Computed values

Calculations on an O atom (bonded to 1 Ga and 2 Zn; 3.94 Å from the defect) at an O vacancy holding one H (charge +1; as H on metal; the missing O was bonded to 1 In, 1 Ga and 1 Zn; nearest metals Ga at 1.6 Å, In at 2.1 Å, Zn at 2.4 Å, Zn at 3.2 Å and Zn at 3.3 Å) in amorphous In-Ga-Zn-O (In:Ga:Zn = 1:1:2) with LAK on r2SCAN geometries (remark: such values missed their lab check; a learned potential made the glass) yield a ¹⁷O NMR quadrupolar coupling parameter C_Q of 3.94 MHz. Calculations on the point defect Ta_i in ZnTe in F-43m with DD-RSH-CAM yield a nearest-neighbour distance dNN of Ta (neighbour: Zn), charge +2 of 2.85 Å, a nearest-neighbour distance dNN of Ta (neighbour: Zn), charge +1 of 2.67 Å, a nearest-neighbour distance dNN of Ta (neighbour: Zn), charge 0 of 2.65 Å and a nearest-neighbour distance dNN of Ta (neighbour: Zn), charge -1 of 2.67 Å. With r2SCAN+rVV10, we obtain for interstitial As in rhombohedral Bi2Te3 in R-3m a net atomic charge of As from Bader analysis, defect charge state +3 of 0.27 e and a net atomic charge of As from Bader analysis, defect charge state -1 of -0.32 e. With B2GP-PLYP-D3(BJ)//ωB97X-D3(BJ), we obtain for dissociative ionization of gaseous ZrH2F2 into ZrHF2 + H⁺ + 2 e⁻ by electron impact (remark: not checked against measurements) a thermochemical threshold at 0 K of 16.63 eV. Calculations on TiCl4 on 4H-polytype SiC(000-1) whose top C atoms each carry one H (coverage 1.02 per nm², intact) with RPBE-D3//r2SCAN+rVV10 (remark: not checked against measurements; the gap nearly closes, so it's sensitive to the cell and method) yield a ΔE_ads (negative means binding) of -0.50 eV. Calculations on the V_Ge-N_Ge complex in diamond-cubic Ge in Fd-3m (net spin 1 μB at charge 0 and 0 μB at charge -1) with DD-r2SCAN + one-dimensional multiphonon theory with HSE06 coupling (remark: the spin is unsure; a lower electronic state was found; depends on the cell's size; from an extrapolated curve; near or past the s-wave limit, so it only shows fast capture; such values missed their lab check badly, and real capture can be far faster) yield a hole capture cross section by direct multiphonon emission at 300 K for the defect in charge state -1 of 2.3e-13 cm². With r2SCAN, we obtain for interstitial O in amorphous In-Ga-Zn oxide (In:Ga:Zn = 5:1:6) (at a site where it rests at charge 0 as a peroxide ion, with O bonded to Zn at 2.04 Å, In at 2.22 Å, and O bonded to In at 2.36 Å, In at 2.44 Å, In at 2.47 Å) (remark: a learned potential made the glass; not checked against measurements, and a related check on crystals missed; the RPA puts such levels lower in energy; one site in one model; includes a lasting rearrangement of the glass) a (0/−2) thermodynamic transition level below the conduction band edge of 0.58 eV. Calculations on a Ge dangling bond bonded to two Si atoms and one Ge atom near the interface between SiO2 and fully relaxed Si0.5Ge0.5(001) (0.9 Å into the Si0.5Ge0.5 from interface 1, total charge 0, reaction: Ge• + H2O → Ge-OH + H) with r2SCAN (remark: one path at one site in one model; the released atom ends up bonded, not free; the products have a lower arrangement; not checked against measurements) yield an energy of the transition state relative to the final state of 0.44 eV and a ΔE_rxn of 0.49 eV. Calculations on the C interstitial at the 61.9° Σ17 (1 -5 5)/(-7 -1 1) asymmetric GB of CaF2-type CoSi2 (site ranked 3 of 107 from the most stable by a learned potential, 0.99 solute atoms per nm²) with r2SCAN (remark: may depend on the cell's size) yield a minimum C-Si distance of 1.83 Å and a Voronoi cell volume of the C solute of 10.9 Å^3. Calculations on an In atom (with a share of the trapped electrons; neighbours O at 2.12, 2.15 and 2.23 Å; nearest metal Ga at 2.67 Å; 1.44 Å from the defect) at an O vacancy (charge 0; the missing O was bonded to 2 In, 1 Ga and 1 Zn; nearest metals In at 1.4 Å, Ga at 1.6 Å, In at 2.5 Å, Zn at 2.6 Å and Ga at 3.7 Å) in amorphous In-Ga-Zn-O (In:Ga:Zn = 1:3:2) with r2SCAN (remark: such values missed their lab check, which had only other elements; a learned potential made the glass; the sign means little, as η is near 1) yield a QCC C_Q for In-115 of 316 MHz and a quadrupole asymmetry parameter η of 0.96. Calculations on the reaction Ru(tmm)(CO)3 → C7H5O3Ru* + H* (by C-H scission; Ru(tmm)(CO)3 = tricarbonyl(trimethylenemethane)ruthenium) at a full inhibitor layer of acetylacetone (enol) (bound by Hacac → C5H7O2* + ½ H2; 2.7 per nm²), less one molecule per cell, on bare Co(0001) (1.47 nm² cell) with rev-vdW-DF2//r2SCAN+rVV10 (remark: not checked against measurements; an unconfirmed saddle; the inhibitors move aside, over an unknown barrier) yield a saddle-point energy relative to the isolated reactants of -1.34 eV, an ETS − EIS, with the adsorbed state as initial state (IS) of 0.75 eV and a change in transition-state energy on inhibition, inhibited minus uninhibited, most favourable site on each surface of 0.84 eV. Calculations on the vacancy-mediated jump of one Ge solute atom into an adjacent vacant Ru site in Ru in P63/mmc (2.7 Å jump with fractional vector 1, 1, 0) with LAK + a wind-force scattering model (remark: the same calculation in r2SCAN missed its lab check; its sign is often wrong in transition metals) yield an electromigration wind-force coefficient K, Z*_wind × ρ, with j parallel to the jump vector (negative = force in the direction of electron flow) of 87 μΩ·cm. With r2SCAN on r2SCAN+rVV10 geometries, we obtain for an Al atom (in C4H10Al; bonded to 2 C, and to 2 N of the surface) of the adsorbed product of the step N-H* + AlEt3 → N-AlEt2* + C2H6 on AlN(10-10), with one NH2 on each top Al and one H on each top N (coverage 1.08 per nm²) (remark: the product may have lower forms) a ground-state q_Bader(Al) of 2.33 e, a Bader charge of Al with the core hole (hole charge included) of 2.39 e and an adsorbate's uptake of Bader electrons in response to core ionisation (overstates the charge transfer) of 0.37. With DD-PBE0 on HSE06 geometries, we obtain for the point defect C_i in ZB GaAs (charge 0, spin 1, about Cs symmetry, nucleus: As with 4 Ga at 2.42 to 2.46 Å, 4.92 Å from the atom with the most spin, mean of 2 alike) a ⁷⁵As nuclear quadrupole coupling constant of 15.3 MHz and a N↑ − N↓ in the atom's Voronoi cell of 0.035 electrons. Calculations on dissociative electron attachment to gas-phase PdF3 yielding F⁻ and PdF2 with B2GP-PLYP-D3(BJ)//ωB97X-D3(BJ) (remark: not checked against measurements; a ground state's spin is unsure) yield a thermochemical threshold at 0 K of -1.50 eV. With r2SCAN+rVV10, we obtain for the band of the antisymmetric deformation of CH3 bonded to N (mixed with the antisymmetric deformation of CH3 bonded to C; the lower in wavenumber of 2 such; one mode per cell) at the reacting site after the step Si-H* + Hf(NEtMe)4 → Si-NEtMe* + HfH(NEtMe)3 on H-passivated Si(100)-2×1 surface made up of H–Si–Si–H dimers (1.2 nm² cell) (remark: the product may have lower forms) a portion of the band attributable to the stated motion of 66 %. With transition-state theory on optB88-vdW//r2SCAN+rVV10 (no better than guessing on published processes), we obtain for the initial uptake of MoCl5 after the inhibitor 1-hexene (100 Pa; a layer with a one-molecule gap in each cell wherever it stays) on bare W(110) versus amorphous Si3N4 with 4.3 NH2 and 4.3 NH per nm² (precursor at 10 Pa) (remark: r2SCAN+rVV10 missed its lab check on sticking probabilities; first steps on ideal surfaces, not a film's selectivity; one patch of a glass that a learned potential made; the limits are for a further step that takes 1 s or no time; the slab has a lower form; this approach missed its lab check on selectivity; uptake on Si3N4 may be too high; uptake on W(110) is rough) a minimum log10 ratio of the uptake rate on W(110) to that on Si3N4 at 550 °C of -2.5 and an upper limit of log10(R_W(110)/R_Si3N4) for uptake at 550 °C of 0.4. With ωB97M-V/SMD//B3LYP-D4 with no outer waters, we obtain for aqueous [Pb(SO4)(H2O)3] (distorted seesaw, singlet, ligand bound by 1 sulfuryl O; ligand, in any protonation state: sulfate) an IAO charge on Pb of 1.38 e, an IAO fragment charge of the SO4 ligand of -1.58 e, an average IAO charge per water ligand of 0.07 e and an intrinsic atomic orbital (IAO) charge of the most positive hydrogen of 0.422 e. With a collision-limit estimate on ωB97M-V//PBE0-D3(BJ), we obtain for the gas-phase reaction AlMe2(iPr) → AlMe2 + iPr (remark: not checked against measurements) a log₁₀ of the upper-bound high-pressure-limit rate coefficient in s⁻¹ at 200 °C of -15.3, a log₁₀ of the upper-bound high-pressure-limit rate coefficient in s⁻¹ at 300 °C of -9.4 and a log₁₀ of the upper-bound high-pressure-limit rate coefficient in s⁻¹ at 400 °C of -5.2. Calculations on a free-standing (010) film of 6 cation layers cut from antipolar orthorhombic (Pbca) ZrO2 (indexed on a 10.1 × 5.3 × 5.1 Å cell, at +1.5% biaxial strain, bare) with one-shot HSE06 on r2SCAN+rVV10 orbitals and geometries (remark: this method missed its lab check; the k-mesh can miss a band edge) yield an ionisation energy I from bulk Ev (mean of top and bottom faces) of 9.51 eV. With ωB97X-D3(BJ), we obtain for gaseous SiH3(NSi2H6)⁺ (doublet, cation of: trisilylamine (TSA)) a zero point energy (ZPE) of 2.215 eV. Calculations on a Ga atom (neighbours O at 1.90, 1.90, 1.92, 1.99 and 2.00 Å; nearest metal Ga at 2.84 Å; 3.65 Å from the defect) at an O vacancy (charge +1; the missing O was bonded to 3 Ga; nearest metals Ga at 1.7 Å, Ga at 2.1 Å, Ga at 2.4 Å, Ga at 2.6 Å and Ga at 3.3 Å) in Ga2O3 in the amorphous state with r2SCAN (remark: not checked against measurements; a learned potential made the glass; this method's Ga and In couplings were 30 to 70% too small in two measured radicals; the isotropic part lacks core polarization; this form is never the stable one in HSE06) yield a Fermi contact term of the ⁶⁹Ga nucleus of 37.9 MHz, a ⁶⁹Ga hyperfine tensor principal component with the smallest absolute value of 36.2 MHz, a ⁶⁹Ga HFC tensor principal value of intermediate magnitude of 36.6 MHz and a largest-magnitude principal value of the ⁶⁹Ga hyperfine tensor of 40.8 MHz. Calculations on an unsupported nanowire of diameter 1.26 nm with its axis along [100], made of MoSi2 in I4/mmm (30 atoms per repeat, as Mo10Si20) with RPBE on rescaled r2SCAN geometries yield an electronic density of states at the Fermi energy, N(EF) of 0.403 states/(eV atom). Calculations on the reaction CH2OH* → HCHO* + H* on Ni(111) with rev-vdW-DF2 yield a length of the breaking O-H bond in the transition state of 1.39 Å, a TS imaginary mode frequency with a frozen slab (absolute value) of 1187 cm-1, a Bader charge on the adsorbate in the transition state (net) of -0.39 e and a zero-point energy correction to the forward activation energy of -0.23 eV.